First-principles data

CeNbO4 (I41/a) | r²SCAN | electronic density of states near the Fermi level (within about 0.4 eV): 0.730 states/eV per atom | spin polarization ratio near the Fermi energy: 91.54 % | largest atomic spin magnetic moment: 0.895 Bohr magnetons
rhombohedral Cu2Ti3CrS8 (R-3m, #166) | r²SCAN (remark: not the ground state) | lattice constant a: 7.006 Å | cell length c: 17.42 Å
MnRu3Ir2 (P2/m) | PBEsol | average distance d_avg from Ir to the 12 nearest atoms: 2.667 Å | average distance d_avg from Ru to the 12 nearest atoms: 2.656 Å
orthorhombic Al4CO4 (Cmc21, #36), Ti-for-Al substitution (Ti_Al) (site 2 of 3), sublattice concentration 1/24 | r²SCAN | total spin magnetic moment of the cell: 1 Bohr magnetons | largest atomic spin magnetic moment: 0.738 Bohr magnetons
tetragonal RhPdGa (I4mm, #107) | PET-OMAD-S (machine-learned potential) | bulk elastic modulus: 189 GPa
ScNb2B4 (Immm) | PBEsol (remark: without LO-TO splitting) | highest-frequency Γ mode without LO–TO splitting: 746 cm^-1
rhombohedral InSbGeTe4 (R3m, #160), neutral missing Ge atom (v_Ge), 28-atom cell, μi = μi(pure element) | LDA (remark: doubtful: it includes the strain energy of another functional's geometry) | ΔEf: 1.14 eV
MnAl12 (Im-3), Sb substituting for Mn, 1 in 4 | r²SCAN | lattice constant a: 7.504 Å | average distance from the impurity site to the 12 nearest atoms: 2.909 Å | change in average atomic volume: 3.635 %
orthorhombic Ti4SiN2 (Cmcm, #63) | HSEsol | calculated Eg: 0.00 eV
hexagonal Au2InSn3 (P-6m2, #187), Al-for-Sn substitution (Al_Sn) (site 4 of 4), sublattice concentration 1/18 | PET-OMat-S (machine-learned potential) | energy of substitution: -0.08 eV
trigonal In3Ga3S2Se4 (P3m1, #156) | HSE06+D3(BJ) | calculated largest energy gap near the Fermi level: 1.312 eV | calculated HOMO-LUMO gap: 1.312 eV
trigonal Ni2Au3CuSn6 (P-3m1, #164), neutral Cu on the Au site (Cu_Au) (next to 1 Cu, 1 Ni and 6 Sn), supercell size: 36 atoms | PBEsol | electronic density of states near the Fermi level (within about 0.4 eV): 0.399 states/eV per atom
rhombohedral La3SeO3 (R-3, #148) | HSE06 | calculated largest energy gap near the Fermi level: 2.700 eV | calculated HOMO-LUMO gap: 0.727 eV
triclinic KGeTe3 (P-1, #2), Sr-for-K substitution (Sr_K), sublattice concentration 1/6 | rev-vdW-DF2 (remark: doubtful: it includes the strain energy of another functional's geometry) | energy of substitution: -0.73 eV
Sn3S3Se2Te (P1), Bi substituting for Te, 1 in 4 | rVV10 | energy of substitution: -0.05 eV
Zr3As2 (Pnma), (001) surface, 10.1 Å film | r²SCAN+D3(BJ)-ATM | work function Φ: 3.94 eV
tetragonal AgAuCu2In8 (I4/mmm, #139) | HSE06 | bulk elastic modulus: 58 GPa
monoclinic Mn2VPO7 (Cm, #8), Al-for-Mn substitution (Al_Mn), sublattice concentration 1/8 | PBEsol (remark: doubtful: the cell isn't fully relaxed) | total spin magnetic moment of the cell: 36 Bohr magnetons | largest atomic spin magnetic moment: 4.074 Bohr magnetons
WCr4 (I4/m), (110) surface, 9.2 Å film | HSE06 | electronic density of states near the Fermi level (within about 0.2 eV): 0.522 states/eV per atom
orthorhombic LaRhNiP2 (Cmme, #67), Co-for-Ni substitution (Co_Ni), sublattice concentration 1/6 | r²SCAN | energy of substitution: 0.07 eV
hexagonal BaCeN2(11-20) slab (P63/mmc, #194), thickness t = 3.6 Å | HSE06 | specific surface energy: 0.48 J m⁻²
Ba2ZnBi2 (Cmc21), Sn substituting for Bi (8-fold site), 1 in 12 | r²SCAN+D3(BJ) | energy of substitution: 1.11 eV
MoSi5C6 (P3m1), neutral Si vacancy (site 1 of 5), 48-atom cell | GFN1-xTB (tight binding) | electronic density of states near the Fermi level (within about 0.4 eV): 0.278 states/eV per atom
trigonal HfNi3Zn2 (P-3m1, #164), Cu-for-Zn substitution (Cu_Zn) (next to 3 Hf, 8 Ni and 3 Zn), sublattice concentration 1/12 | r²SCAN | energy of substitution: 0.42 eV
cubic MnRhCoGa (F-43m, #216) | r²SCAN | electronic density of states near the Fermi level (within about 0.2 eV): 0.570 states/eV per atom | average electron speed at the Fermi level: 2.898 10⁵ m/s | spin polarization ratio near the Fermi energy: 4.50 % | Voigt–Reuss–Hill shear modulus: 89.11 GPa | Hill Young's modulus EH: 227.6 GPa | elastic tensor component C11: 243.4 GPa
Nb5Mn (P4/mmm) | MACE-MPA-0 (machine-learned potential) | formation energy per atom: -0.03 eV per atom
tetragonal BaPdGe3(100) slab (I4mm, #107), thickness t = 4.5 Å | r²SCAN | electronic density of states near the Fermi level (within about 0.2 eV): 0.597 states/eV per atom
Fe3CoP4 (Pm), neutral P vacancy (site 4 of 4), 32-atom cell | PBEsol | mean outward relaxation of the nearest neighbours around the defect: 0.031 Å | largest displacement magnitude among host-lattice atoms: 0.117 Å
rhombohedral Pb2CdSnTe4 (R3m, #160), neutral missing Pb atom (v_Pb) (site 1 of 2), 32-atom cell, μi = μi(pure element) | vdW-DF3-opt1 (remark: doubtful: it includes the strain energy of another functional's geometry) | ΔEf: 1.68 eV
tetragonal AuCuIn4(101) slab (P4/mmm, #123), thickness t = 3.7 Å | r²SCAN | average nearest-neighbor distance: 2.685 Å | vertical distance between the film's topmost and bottommost nuclei: 1.534 Å | shortest interatomic distance: 2.651 Å
trigonal Zr3VIn2C2(11-20) slab (P3m1, #156), thickness t = 4.9 Å | r²SCAN | work function Φ: 3.53 eV
cubic TiMnIrZn(110) slab (F-43m, #216), thickness t = 4.2 Å | PBEsol (remark: doubtful) | total magnetic moment per atom: 0.63 μB/atom